Calculations on orthorhombic Li2AlF5 (Cmcm) with r²SCAN (remark: has imaginary modes; without LO-TO splitting) yield a top optical phonon of 738 cm⁻¹.